DFT results

| Compound | Space group | Method | Result |
|---|---|---|---|
| half-Heusler HfIrSb | F-43m | r2SCAN | ρ<sub>calc</sub> 13.12 g/cm³; mean nearest-neighbour (NN) spacing 2.725 angstrom; a-axis lattice constant 6.293 angstrom; average of the 4 shortest interatomic distances from the Hf site 2.725 angstrom |
| triclinic AgAlSnTeS₃ | P1 | r2SCAN | ρ<sub>calc</sub> 4.248 g/cm³; mean nearest-neighbour (NN) spacing 2.381 angstrom; a-axis lattice constant 5.795 angstrom; lattice constant b 6.093 angstrom; c-axis length 6.544 angstrom; mean nearest-neighbour (NN) distance of tellurium for a coordination number of 3 2.717 angstrom |